## RuSbS [P21/c], -0.75% uniaxial strain along [010]
GLLB-SC results
effective mass of electrons: 1.64 m_0

## HfZr<sub>2</sub>Ti<sub>2</sub>N<sub>5</sub> [R-3m, no. 166]
PET-MAD-S 1.6 (machine-learned potential) results
bulk modulus B: 223 GPa